DFT results

DD-PBE0 gives Cl on O's site in amorphous In-Ga-Zn oxide (In:Ga:Zn = 1:1:2) (at an O site originally bonded to Zn at 1.97 Å, Zn at 2.07 Å, In at 2.13 Å, In at 2.29 Å) (remark: a learned potential made the glass; not checked against measurements; one site in one model) an O vacancy filling energy relative to ½Cl2 (q = 0 empty, q = +1 filled, EF at the CBM, negative if exothermic) of -1.40 eV and an O vacancy filling energy relative to ½Cl2 (q = +2 empty, q = +1 filled, EF at the CBM, negative if exothermic) of -3.12 eV.
r²SCAN gives interstitial H near the a-HfO2/a-SiO2 interface (d = 0.8 Å from interface 1 into a-SiO2, bonding: 1 O (q = +1), 1 Hf (q = -1)) (remark: one site in one model; includes a wider rearrangement of the stack; not converged with the cell's size; the same calculation in HSE06 missed its lab check) a (+1/-1) charge transition level above the VBM of amorphous HfO2 of 2.83 eV.
dielectric-dependent range-separated hybrid r2SCAN predicts that substitutional Al on the Se site in freestanding 2H-WSe2 monolayer (remark: such values missed their lab check) has an ε(1-/2-) − Ev of 2.71 eV, an Ec − ε(1-/2-) of -0.13 eV and an absolute (-1/-2) transition level (vacuum level = 0) of -3.06 eV.
r2SCAN on rescaled PBEsol geometries predicts that a freestanding 0.2-nm-thick (111)-oriented thin film of cobalt (Co) (Fm-3m, no. 225) (1 atom thick, at 300 K, current in the [10-1] direction) (remark: not checked against measurements) has a ballistic conductance per unit width G/W of 5.88 G₀/nm, a Sharvin conductance per unit cross section GSh/A of 2.25 ×10¹⁵ S/m², a Sharvin conductance per unit area relative to the bulk value of 1.73, a σ/σ_bulk (same constant τ) of 1.75 and a majority-spin ballistic conductance fraction G_maj/(G_maj + G_min) of 30 %.
r²SCAN predicts that an O atom (bonded to 1 Ga and 2 Zn at 1.79 to 1.95 Å) in amorphous phase of In-Ga-Zn-O with 1:3:6 cation stoichiometry (no defects, quench #2) (remark: such values missed their lab check; a learned potential made the glass; the sign means little, as η is near 1) has a C_Q(¹⁷O) of 4.11 MHz and an asymmetry parameter of the nuclear quadrupole interaction of 0.97.
optB88-vdW//rev-vdW-DF2 gives the bond scission of adsorbed CH3C(C)CHC(CH3)CHO that gives CH3C(C)CC(CH3)CHO* and H* on ruthenium (10-11) (remark: not checked against measurements) a reaction energy relative to isolated adsorbed species, without coadsorbate interactions of -0.11 eV.
r2SCAN on HSE06 geometries gives a vacancy of C next to interstitial H in 3C-SiC (F-43m) (3C polytype, charge 0, spin 1/2, about C2v symmetry) a spin population summed over all C atoms of 0.27 electrons, a spin population summed over all H atoms of 0.15 electrons and a spin population summed over all Si atoms of 0.58 electrons.
harmonic transition-state theory on RPBE//rev-vdW-DF2 predicts that the reaction Al(CH3CH(CH2)CH3)2(CH3O)* → Al(CH3CH(CH2)CH3)2* + CH3O* on Al-terminated Al3Ta(110) (remark: a bond is so stretched that an adsorbate may be little more than its pieces) has a log10 k_fwd (s⁻¹) at 200 °C of 4.2, a log10 k_fwd (s⁻¹) at 300 °C of 5.7 and a log10 k_fwd (s⁻¹) at 400 °C of 6.7.
transition-state theory on rev-vdW-DF2//r2SCAN+rVV10 predicts that the reaction Ru(EtCp)2 → Ru(EtCp)* + EtCp* (Ru(EtCp)2 = bis(ethylcyclopentadienyl)ruthenium) at a full inhibitor layer of acetic acid (bound by AcOH → C2H3O* + O* + ½ H2; 3.9 per nm²) on clean Mo(110) (A = 1.54 nm², P = 10 Pa) (remark: not checked against measurements; from a constrained structure, not a true saddle; the top may be a constrained point on the way into the layer; with estimated vibrations) has a base-10 logarithm of the unimolecular rate constant from the adsorbed state in s⁻¹ at 250 °C of -10.1.
LAK + Boltzmann transport with a constant relaxation time predicts that CoVB3 (Cmcm, no. 63) (r²SCAN geometry, c < a < b setting) (remark: the same calculation in r2SCAN missed its lab check on Hall coefficients for a constant mean free path; the mean Hall coefficient's sign depends on the scattering that is assumed; so anisotropic that a polycrystal's value can lie far from the mean) has an ordinary RH at 295 K (H ∥ a, low-field limit, negative if electron-like) of -0.918 ×10⁻¹⁰ m³/C, an ordinary Hall coefficient for B ∥ b and ωcτ ≪ 1 at 295 K (RH < 0 for electrons) of -1.10 ×10⁻¹⁰ m³/C, a RH (ordinary, B → 0, B ∥ c, T = 295 K, negative if electron-like) of 3.21 ×10⁻¹⁰ m³/C and an ordinary ⟨RH⟩ (295 K, B → 0, orientation average) of 0.399 ×10⁻¹⁰ m³/C.
r²SCAN gives interstitial oxygen (O_i) diffusion in aluminum (Al) (Fm-3m, no. 225) (path: the lowest for long-range travel) (remark: the same calculation in PBEsol missed its lab check) a lowest eigenvalue of the saddle-point elastic dipole tensor relative to the orientation-averaged ground state (positive for lattice expansion) of -1.9 eV, an intermediate principal value of the saddle-point elastic dipole tensor relative to the orientation-averaged ground state (positive = expansive) of 2.0 eV and a largest principal value of the saddle-point elastic dipole tensor relative to the orientationally averaged ground-state dipole tensor (positive for lattice expansion) of 3.2 eV.
B2GP-PLYP-D3(BJ)//ωB97X-D3(BJ) gives the gas-phase ion-pair formation e⁻ + Zn(OAc) → Zn⁺ + OAc⁻ + e⁻ (remark: not checked against measurements) an Eth (thermochemical, 0 K) of 8.18 eV.
r2SCAN-D4//ωB97X-D3(BJ) predicts that gaseous In(C5Me5)Me2 (name: dimethyl(pentamethylcyclopentadienyl)indium) (remark: not checked against measurements) has a first vertical ionization energy of 6.80 eV, an adiabatic IP of 6.35 eV, an adiabatic electron affinity (rearranged anion) of 0.63 eV and a vertical photodetachment energy of the anion in its rearranged form of 1.37 eV.
PBE0-D3(BJ)//ωB97X-D3(BJ) gives the gas-phase dissociative electron attachment e⁻ + Hf(OMe)4(OH2) → Hf(OMe)3(OH2) + OCH3⁻ (remark: not checked against measurements) an Eth (thermochemical, 0 K) of 3.55 eV.
r²SCAN gives a vacant Ga site with added H near the interface between amorphous HfO2 and the amorphous InGa3Zn2O8 beneath it (depth in a-InGa3Zn2O8 = 3.0 Å, relative to interface 1) (remark: one site in one model; the defect moves or rebonds away from this site; includes a wider rearrangement of the stack; the passivant doesn't stay bonded at the defect; not checked against measurements) an Eb(H) at constant q = +2 (vs. free H atom, Eb > 0 means bound) of 4.41 eV.
r2SCAN+rVV10 predicts that the reaction MoCl5 → MoCl4* + Cl* at a full inhibitor layer of aniline (bound by aniline + OH* → C6H6N* + H2O; 3.6 per nm²) on wurtzite CoO(0001) with 5.7 bridging OH per nm² (a model of cobalt's native oxide) (1.40 nm² cell) (remark: its electronic state is in doubt) has a QTAIM charge of the reacting Co atom at the transition state of 1.22 e, a QTAIM charge of the reacting O atom at the transition state of -1.20 e, a QTAIM charge of the reacting Mo atom at the transition state of 1.98 e and a QTAIM charge of the reacting Cl atom at the transition state of -0.63 e.
HSE06 gives an interstitial H2 molecule in amorphous In-Ga-Zn oxide (In:Ga:Zn = 10:1:1) (mean over sites beside voids) (remark: a learned potential made the glass; not checked against measurements) a lowest single-hop barrier for H2 dissociation into a metal-bound H and a hydroxyl in charge state 0 of 0.43 eV and a lowest single-hop migration barrier of H2 in charge state 0 of 1.03 eV.
transition-state theory on rev-vdW-DF2//r2SCAN+rVV10 predicts that the reaction N-H* + WF6 → N-WF5* + HF on a-Si3N4 with an areal density of 4.3 per nm² for NH2 and 4.3 per nm² for NH (A = 1.16 nm², P = 10 Pa) (remark: this method missed its lab check on sticking probabilities; its edge-sharing tetrahedra may be unusually reactive; one patch of a glass that a learned potential made; the saddle may be that of another motion; the slab has a lower form) has a log kb (base 10, backward reaction, s⁻¹) at 250 °C of 12.3 and a lg of the reactive collision probability at the surface at 250 °C of -0.7.
scalar-relativistic PBE0 gives an isolated pair of neutral Na and P atoms (lowest electronic state found, classical scattering by the repulsive part of the potential, by centre-of-mass energy) (remark: not checked against measurements) a cross section for momentum transfer at an energy of 100 eV of 2.40 Å², a cross section for momentum transfer at an energy of 300 eV of 1.34 Å², a cross section for momentum transfer at an energy of 1000 eV of 0.592 Å² and a cross section for momentum transfer at an energy of 3000 eV of 0.234 Å².
transition-state theory on ωB97M-V//r2SCAN+rVV10 predicts that the reaction SiMe3(NMe2) → SiMe3* + NMe2* (opening one of the surface's Si-O bonds; SiMe3(NMe2) = (dimethylamino)trimethylsilane) on dried amorphous SiO2 with 1.4 × 10¹⁴ free OH/cm² and strained, exposed surface Si (A = 1.45 nm², P = 10 Pa) (remark: r2SCAN+rVV10 missed its lab check on sticking probabilities; a lower path may exist; an unconfirmed saddle; one patch of a glass that a learned potential made; the slab has a lower form; with estimated vibrations) has an Arrhenius Ea of the reaction from the adsorbed state at 250 °C of 0.91 eV, a base-10 logarithm of the unimolecular rate constant from the adsorbed state in s⁻¹ at 250 °C of 6.0, a log kb (base 10, backward reaction, s⁻¹) at 250 °C of -12.3 and a lg of the reactive collision probability at the surface at 250 °C of 0.0.
PBEsol ΔSCF on r2SCAN+rVV10 geometries predicts that an S atom (in C2H5S; bonded to C, and to La of the surface; accepting 4 H bonds from O) of reacted EtSH (split into C2H5S (on La) and H (on O)) on hydroxylated hexagonal La2O3(0001), with 10.0 OH per nm² (coverage 0.83 per nm²) (remark: its lab check passed, but had no case like this; one of several forms of this termination; the surface is metastable, as it has a lower form; other products may be lower; a little less sure, as it converged slowly) has a S 2p3/2 core-level binding energy (CLBE, from the surface's pre-adsorption vacuum level, aligned to one measured peak) of 165.02 eV.
r²SCAN gives an extra Na atom in amorphous Ga2O3 (charge +1, Fermi level at mid-gap, mean over cells' lowest sites) (remark: not checked against measurements; a learned potential made the glass) a solution energy with bulk sodium as the reference state of -3.12 eV and a solution energy with a gas-phase Na atom as reference of -4.20 eV.
ωB97M-V//ωB97X-D3(BJ) gives the gas-phase abstraction SiHCl3 + H → SiHCl2 + HCl an enthalpy of reaction at 298 K of 37.3 kJ mol⁻¹, a Gibbs free energy change for the reaction at 100 °C and 1 bar of 16.9 kJ mol⁻¹, a Gibbs free energy change for the reaction at 200 °C and 1 bar of 11.7 kJ mol⁻¹, a Gibbs free energy change for the reaction at 300 °C and 1 bar of 6.8 kJ mol⁻¹ and a Gibbs free energy change for the reaction at 400 °C and 1 bar of 2.1 kJ mol⁻¹.
one-shot HSE06 on r2SCAN+rVV10 orbitals and geometries gives a free-standing (0001) film of 8 cation layers cut from layered hexagonal (P63/mmc) ZnO (indices based on a 3.4 × 3.4 × 4.4 Å unit cell, bare surfaces) (remark: not checked against measurements; the k-mesh can miss a band edge) an electron affinity from the bulk CBM, averaged over both surfaces of 3.96 eV.